compound; symmetry; case; functional; remark; result; experiment
WHfO₄; Cmmm; at 8 GPa; RPBE; -; volume 12.0 Å³ per atom; -
LaGaO3; Imma; -1.6% biaxial strain in the (010) plane; DFT (PBEsol); -; "first-shell Ga bond distance (max.) 2.007 Å; ε_⊥ (normal to the (010) plane) 1.572 %"; -
Fe₃Pt₂; I4/mmm; -; DFT (PBEsol); -; volume 13.1 Å³ per atom; -
EuSrHfZrO6; F-43m; -; MACE-MPA-0+D3(BJ) (machine-learned potential); -; volume 14.2 Å³ per atom; -
MgZnFe₂F₁₀; C2; -; PBE0; not the ground state; calculated electronic band gap 5.24 eV; -
Mn₃NiN; P4/mmm; [110] axis strained uniaxially by -1%; DFT (PBE); -; "density of states within about 0.2 eV of the Fermi energy 0.858 states/eV per atom; degree of spin polarisation around E_F 54.60 %; largest single-site spin moment (m_max) 3.398 Bohr magnetons"; -
LaMoGe₃; P6₃/mmc; -; DFT (PBE); -; "density of states within about 0.2 eV of the Fermi energy 0.379 states/eV per atom; modulus of rigidity (Hill average) 64.61 GPa; isotropic Young's modulus in the Voigt–Reuss–Hill (VRH) scheme 160.5 GPa; elastic modulus C11 192.7 GPa; elastic modulus C12 65.82 GPa; elastic modulus C13 58.36 GPa"; -
Pb₈S₆SeTe; R3̄m; [0001] axis strained uniaxially by -0.5%; DFT (PBE); doubtful; electron effective mass 0.15 mₑ; -
Al₃AsSb₂; P3m1; -1.5% (112̄0) biaxial strain; PET-MAD-S 1.6+D3(BJ) (machine-learned potential); -; "strain energy E_s 4.618 meV atom⁻¹; mean in-plane stress (negative in compression) -1.827 GPa"; -
ZrSn₂S₆; C2/m; -; r2SCAN+D3(BJ); -; volume 23.0 Å³ per atom; -
GeS; -; sheet, +1.5% biaxial strain in its plane; HSE06@PBE; -; conduction band minimum below the vacuum level 2.96 eV; -
WMoTe4; -; sheet, +6% uniaxial strain along a shortest lattice vector; DFT (PBE); -; "lattice parameter a 3.760 Å; unit cell dimension b 6.054 Å; average nearest-neighbor distance ⟨d_NN⟩ 2.717 Å; thickness d from the bottommost to the topmost atom 3.555 Å; minimum distance from Te to its nearest neighbors 2.716 Å; first-shell Te bond distance (max.) 2.765 Å"; -
YbMg₂Sb₂; P3̄m1; +1.5% biaxial strain in (0001), no Poisson relaxation; hybrid DFT (HSE06); 4f levels left out; calculated direct band gap 1.786 eV; -
CuNbO₃; R3̄c; -; DFT (PBE); doubtful: it includes the strain energy of another functional's geometry; formation energy per atom -1.85 eV atom⁻¹; -
hcp Y; -; [112̄0] axis strained uniaxially by -1.5%; DFT (r2SCAN); -; "density of states within about 0.2 eV of the Fermi energy 1.891 states/eV per atom; mean Fermi speed 2.746 10⁵ m/s; strain energy E_s 1.669 meV atom⁻¹; applied uniaxial stress (σ > 0 for tension) -0.991 GPa"; -
Ta; Im-3m; at 2 GPa; PET-MAD-S 1.6 (machine-learned potential); -; K_0 140 GPa; Ta (bcc, Im-3m) at ambient pressure: bulk modulus 194 GPa (ultrasonic)